Calculations on the recoil ejection of B from the surface of free monolayer of h-BN (kick along the outward normal to the B atom, which has 3 B-N bonds to the surface and is outermost, 4.06 nm² cell at 0 K) with r²SCAN+rVV10 on r²SCAN geometries (remark: not checked against measurements) yield a frozen-atom removal energy (to take neutral B far away with every atom frozen) of 16.97 eV.